TiTa2Co2CuInSn2 in Imm2 | DFT-r2SCAN | volume per atom 17.5 Å³/atom
LiZr2N3 in P3112, start: r²SCAN | GW (G₀W₀@r²SCAN) | computed energy gap 1.58 eV